Computed values

With r2SCAN+rVV10, we obtain for an F atom (bonded to Al of the surface; the higher in binding energy of 2 such) of reacted MoF6 (split into F4Mo (on Al and N) and 2 × F (on Al)) on bare (101̄0) face of AlN (coverage 1.08 per nm²) (remark: other products may be lower) a bond length F-Al (to the surface) of 1.66 Å and a height above the adsorbate-free surface's top heavy atom of 1.7 Å.